DFT results

PBEsol ΔSCF on r2SCAN+rVV10 geometries run on amine-functionalized monoclinic HfO2(001) bearing 3.8 bridging NH2 and 3.8 bridging OH groups per square nanometer, surface Hf atom (bonded to 5 O and N, and to O of the adsorbate; 1.3 Å below the adsorbate-free surface's top heavy atom) beside intact adsorbed acetic acid, 0.95 nm⁻² coverage (remark: its lab check passed, but had no case like this; the surface is metastable, as it has a lower form; at best metastable, as a reacted form is lower; a bond of the surface opens; less sure for a transition metal in a compound) finished: core-level Hf 4f7/2 binding-energy shift (relative to the substrate's own line) = -0.08 eV